pristine Ru(0001), reaction Hf(NMe2)4 → C8H23HfN4* + H* (by C-H scission; Hf(NMe2)4 = tetrakis(dimethylamido)hafnium) at a full inhibitor layer of pyridine (bound by pyridine → pyridine*; 2.5 per nm²), less one molecule per cell,, simulation cell cross-section 1.57 nm² by r²SCAN+rVV10 (remark: other bonds change too; the inhibitors move aside, over an unknown barrier) => Bader charge of the reacting Ru atom at the transition state 0.07 e, Bader charge of the reacting C atom at the transition state 0.15 e, Bader charge of the reacting H atom at the transition state -0.02 e